| Formula | Symmetry | Method | avg. Im ε_inter for λ from 800 to 2500 nm |
|---|---|---|---|
| Mg3Pt12Ga | P4/mmm | r2SCAN meta-GGA | 42 |
| hexagonal As3Sc10Si3 | #189 | r2SCAN meta-GGA | 23 |
| tetragonal InPdZn | #139 | r2SCAN meta-GGA | 28 |
| orthorhombic Hf3NSi | #63 | r2SCAN meta-GGA | 31 |
| monoclinic Ag2Au2In | #15 | r2SCAN meta-GGA | 43 |
| Ti3IrSe8 | R-3m | r²SCAN+rVV10 | 9.8 |
| RhAgZn2 | P4/mmm | r2SCAN meta-GGA | 30 |
| hexagonal BMo4Zr9 | #194 | r2SCAN meta-GGA | 54 |
| hexagonal AsCr | #194 | r2SCAN meta-GGA | 20 |
| tetragonal N6V2Y3 | #139 | r2SCAN meta-GGA | 3.5 |
| monoclinic Ag2As2Se5 | #12 | r²SCAN+rVV10 | 11 |
| tetragonal B2CoCr2 | #127 | r2SCAN meta-GGA | 36 |